1. Mg₂GeSe₄ (I4̄2m): PET-OMat-S (machine-learned potential) wavenumber of the lowest-lying optical phonon at the Brillouin zone centre (negative if imaginary) 59.72 cm⁻¹
2. LuF₃ (P3̄m1): WC (remark: doubtful: it includes the strain energy of another functional's geometry) ΔE relative to Pm3̄m 14.60 meV per atom